* 2H-AlN, C(N)-V(Al) associate, net spin 0 μB at charge 0 and 1 μB at charge -1, in a metastable form at charge -1: HISS + one-dimensional multiphonon theory with HSE06 coupling (remark: it has rearranged away from the named sites; one charge is never the lowest (negative U); the same atoms are lower as another defect; depends on where the coupling is taken; such values missed their lab check badly, and real capture can be far faster) direct NMP electron capture cross section, 300 K, charge state 0 2e-17 cm²
* hexagonal La2O3 (space group P-3m1), F on O's site, on the O site with 6 La neighbours at a mean 2.73 Å, net spin 1 μB at charge 0 and 0 μB at charge -1, in a metastable form at charge -1: HISS + one-dimensional multiphonon theory with HSE06 coupling (remark: such values missed their lab check badly, and real capture can be far faster) direct NMP electron capture cross section, 300 K, charge state 0 1.1e-15 cm²
* rutile SnO2, Os(Sn), net spin 1 μB at charge +3 and 0 μB at charge +2: r2SCAN + one-dimensional multiphonon theory with HSE06 coupling (remark: one charge would lose its carrier to a band; the carrier changes its orbital on the way; other routes probably dominate; such values missed their lab check badly, and real capture can be far faster) direct NMP electron capture cross section, 300 K, charge state +3 3.1e-22 cm²
* beta-Ga2O3 (space group C2/m, No. 12), Al(Ga)-V(O) associate, on the Ga site with 6 O neighbours at a mean 2.00 Å and the O site with 3 Ga neighbours at a mean 1.87 Å, net spin 1 μB at charge +1 and 0 μB at charge 0, in a metastable form at charge +1: r2SCAN + one-dimensional multiphonon theory with HSE06 coupling (remark: one charge is never the lowest (negative U); the pair isn't bound at some charges; near or past the s-wave limit, so it only shows fast capture; such values missed their lab check badly, and real capture can be far faster) direct NMP electron capture cross section, 300 K, charge state +1 2e-13 cm²
* antiferrodistortive SrTiO3, Pd(Ti), net spin 0 μB at charge 0 and 1 μB at charge -1: HISS + one-dimensional multiphonon theory with HSE06 coupling (remark: depends on the cell's size; may include a distortion of the host itself; from an extrapolated curve; such values missed their lab check badly, and real capture can be far faster) direct NMP electron capture cross section, 300 K, charge state 0 4.1e-16 cm²
* 2H-WSe2, Ti(W), net spin 0 μB at charge 0 and 1 μB at charge -1: r2SCAN + one-dimensional multiphonon theory with HSE06 coupling (remark: the spin is unsure; other routes probably dominate; such values missed their lab check badly, and real capture can be far faster) direct nonradiative multiphonon hole capture cross section at T = 300 K, initial charge state -1 5.4e-18 cm²
* monoclinic InGaZnO4 (space group P2/m, No. 10), Mg(Zn)-V(In) associate, with its cations ordered, on the In site with 6 O neighbours at a mean 2.19 Å, net spin 2 μB at charge -1 and 1 μB at charge -2: r2SCAN + one-dimensional multiphonon theory with HSE06 coupling (remark: the same atoms are lower as another defect; from an extrapolated curve; near or past the s-wave limit, so it only shows fast capture; such values missed their lab check badly, and real capture can be far faster) direct nonradiative multiphonon hole capture cross section at T = 300 K, initial charge state -2 1.6e-13 cm²
* wurtzite ZnO, Ga(Zn)-V(O) associate, net spin 0 μB at charge +3 and 1 μB at charge +2, in a metastable form at charge +3: DD-r2SCAN + one-dimensional multiphonon theory with HSE06 coupling (remark: one charge is never the lowest (negative U); the pair isn't bound at some charges; from an extrapolated curve; near or past the s-wave limit, so it only shows fast capture; such values missed their lab check badly, and real capture can be far faster) direct NMP electron capture cross section, 300 K, charge state +3 2e-12 cm²
* anatase TiO2, N(O), net spin 2 μB at charge +3 and 1 μB at charge +2, in a metastable form at charge +2: HSE06 + one-dimensional multiphonon theory (remark: one charge is never the lowest (negative U); the host also self-traps holes; such values missed their lab check badly, and real capture can be far faster) direct nonradiative multiphonon hole capture cross section at T = 300 K, initial charge state +2 8e-18 cm², direct nonradiative multiphonon hole capture cross section at T = 150 K, initial charge state +2 1.8e-18 cm², direct nonradiative multiphonon hole capture cross section at T = 450 K, initial charge state +2 2e-17 cm², Cp (300 K, direct multiphonon capture, defect charge q = +2 before capture) 7.7e-11 cm³/s, activation energy of the hole capture cross section near 300 K for charge state +2 0.06 eV
* tetragonal GeO2, Nb(Ge), net spin 0 μB at charge +1 and 1 μB at charge 0: r2SCAN + one-dimensional multiphonon theory with HSE06 coupling (remark: other routes probably dominate; such values missed their lab check badly, and real capture can be far faster) direct NMP electron capture cross section, 300 K, charge state +1 5.7e-16 cm²
* alpha-Al2O3 (space group R-3c, No. 167), Mg(Al)-H(i) associate, net spin 1 μB at charge +1 and 0 μB at charge 0, in a metastable form at charge +1: HISS + one-dimensional multiphonon theory with HSE06 coupling (remark: one charge is never the lowest (negative U); such values missed their lab check badly, and real capture can be far faster) direct nonradiative multiphonon hole capture cross section at T = 300 K, initial charge state 0 6.9e-17 cm²
* cubic GaAs, Te(As)-V(As) associate, net spin 0 μB at charge +2 and 1 μB at charge +1: HISS + one-dimensional multiphonon theory with HSE06 coupling (remark: one charge is never the lowest (negative U); such values missed their lab check badly, and real capture can be far faster) direct nonradiative multiphonon hole capture cross section at T = 300 K, initial charge state +1 4.6e-17 cm²
* monoclinic ZrO2 (space group P2_1/c, No. 14), Sc(Zr), net spin 2 μB at charge +1 and 1 μB at charge 0, in a metastable form at charge 0: HSE06 + one-dimensional multiphonon theory (remark: the same atoms are lower as another defect; the host also self-traps holes; from an extrapolated curve; such values missed their lab check badly, and real capture can be far faster) direct nonradiative multiphonon hole capture cross section at T = 300 K, initial charge state 0 2.7e-16 cm², direct nonradiative multiphonon hole capture cross section at T = 150 K, initial charge state 0 9.7e-17 cm², direct nonradiative multiphonon hole capture cross section at T = 450 K, initial charge state 0 4.6e-16 cm², Cp (300 K, direct multiphonon capture, defect charge q = 0 before capture) 1.7e-09 cm³/s, activation energy of the hole capture cross section near 300 K for charge state 0 0.04 eV
* wurtzite GaN (space group P6_3mc, No. 186), Ta(i), net spin 1 μB at charge +2 and 0 μB at charge +1, in a metastable form at charge +2: r2SCAN + one-dimensional multiphonon theory with HSE06 coupling (remark: the same atoms are lower as another defect; the carrier changes its orbital on the way; such values missed their lab check badly, and real capture can be far faster) direct NMP electron capture cross section, 300 K, charge state +2 1.4e-13 cm²
* m-HfO2, Si(Hf)-Si(Hf) associate, net spin 1 μB at charge -1 and 0 μB at charge -2: DD-r2SCAN + one-dimensional multiphonon theory with HSE06 coupling (remark: one charge is never the lowest (negative U); such values missed their lab check badly, and real capture can be far faster) direct NMP electron capture cross section, 300 K, charge state -1 1.3e-16 cm²
* β-Si3N4, Hf(Si)-V(N) associate, on the N site with 3 Si neighbours at a mean 1.73 Å, net spin 1 μB at charge 0 and 0 μB at charge -1: r2SCAN + one-dimensional multiphonon theory with HSE06 coupling (remark: other routes probably dominate; such values missed their lab check badly, and real capture can be far faster) direct NMP electron capture cross section, 300 K, charge state 0 7e-22 cm², direct nonradiative multiphonon hole capture cross section at T = 300 K, initial charge state -1 1.2e-20 cm²
* B3 AlAs, V(Al), net spin 2 μB at charge -1 and 1 μB at charge -2: HISS + one-dimensional multiphonon theory with HSE06 coupling (remark: the spin is unsure; from an extrapolated curve; other routes probably dominate; such values missed their lab check badly, and real capture can be far faster) direct nonradiative multiphonon hole capture cross section at T = 300 K, initial charge state -2 1.1e-24 cm²
* bixbyite In2O3 (space group Ia-3, No. 206), V(In)-V(O) associate, on the In site with 6 O neighbours at a mean 2.19 Å, net spin 1 μB at charge +2 and 0 μB at charge +1: HISS + one-dimensional multiphonon theory with HSE06 coupling (remark: one charge is never the lowest (negative U); other routes probably dominate; such values missed their lab check badly, and real capture can be far faster) direct NMP electron capture cross section, 300 K, charge state +2 5.8e-17 cm²
* low quartz (SiO2), Zr(Si)-Li(i) associate, net spin 0 μB at charge +1 and 1 μB at charge 0: r2SCAN + one-dimensional multiphonon theory with HSE06 coupling (remark: from an extrapolated curve; near or past the s-wave limit, so it only shows fast capture; depends on where the coupling is taken; such values missed their lab check badly, and real capture can be far faster) direct NMP electron capture cross section, 300 K, charge state +1 1.4e-12 cm²
* HfZrO4 (space group Pc, No. 7), Rh(Hf), net spin 1 μB at charge -2 and 0 μB at charge -3, in a metastable form at charge -3: HSE06 + one-dimensional multiphonon theory (remark: a lower electronic state was found; one vibration describes it poorly; such values missed their lab check badly, and real capture can be far faster) direct NMP electron capture cross section, 300 K, charge state -2 3.9e-18 cm², direct NMP electron capture cross section, 150 K, charge state -2 3.2e-19 cm², direct NMP electron capture cross section, 450 K, charge state -2 1.2e-17 cm², nonradiative electron capture coefficient at 300 K, direct multiphonon emission, for a center initially in charge state -2 3.4e-11 cm³/s, apparent activation energy for thermally activated electron capture, from σn(T) near 300 K, capture at charge -2 0.08 eV
* diamond cubic Si (space group Fd-3m, No. 227), Au(Si)-Sn(Si) associate, net spin 1 μB at charge 0 and 0 μB at charge -1: HSE06 + one-dimensional multiphonon theory (remark: from an extrapolated curve; other routes probably dominate; such values missed their lab check badly, and real capture can be far faster) direct nonradiative multiphonon hole capture cross section at T = 300 K, initial charge state -1 5.1e-23 cm², direct nonradiative multiphonon hole capture cross section at T = 450 K, initial charge state -1 1.7e-20 cm², Cp (300 K, direct multiphonon capture, defect charge q = -1 before capture) 7.9e-16 cm³/s, activation energy of the hole capture cross section near 300 K for charge state -1 0.40 eV
* diamond-cubic Ge (space group Fd-3m), C on Ge's site next to P on Ge's site, net spin 1 μB at charge 0 and 0 μB at charge -1: HSE06 + one-dimensional multiphonon theory (remark: the pair isn't bound at some charges; from an extrapolated curve; such values missed their lab check badly, and real capture can be far faster) direct NMP electron capture cross section, 300 K, charge state 0 9e-15 cm², direct NMP electron capture cross section, 150 K, charge state 0 1.2e-14 cm², direct NMP electron capture cross section, 450 K, charge state 0 7.1e-15 cm², nonradiative electron capture coefficient at 300 K, direct multiphonon emission, for a center initially in charge state 0 2.3e-07 cm³/s, apparent activation energy for thermally activated electron capture, from σn(T) near 300 K, capture at charge 0 -0.01 eV
* cubic MgO (space group Fm-3m, No. 225), Ni(Mg), net spin 1 μB at charge +1 and 2 μB at charge 0: HISS + one-dimensional multiphonon theory with HSE06 coupling (remark: the carrier changes its orbital on the way; from an extrapolated curve; other routes probably dominate; such values missed their lab check badly, and real capture can be far faster) direct nonradiative multiphonon hole capture cross section at T = 300 K, initial charge state 0 7e-19 cm²
* zinc-blende CdTe (space group F-43m, No. 216), Ge(Cd), net spin 1 μB at charge +1 and 0 μB at charge 0: DD-r2SCAN + one-dimensional multiphonon theory with HSE06 coupling (remark: other routes probably dominate; depends on where the coupling is taken; such values missed their lab check badly, and real capture can be far faster) direct nonradiative multiphonon hole capture cross section at T = 300 K, initial charge state 0 1.3e-22 cm²